According to DFT (r2SCAN), Fe2WCSn in P4/mmm, tetragonal has a density of states within about 0.2 eV of the Fermi level of 0.550 states/eV per atom, a spin polarisation near the Fermi level of -70.19 %, a shear modulus (Hill average) of 100.7 GPa, a Young's modulus (Hill average) of 257.6 GPa, an elastic constant C11 of 331.0 GPa and an elastic constant C12 of 135.2 GPa.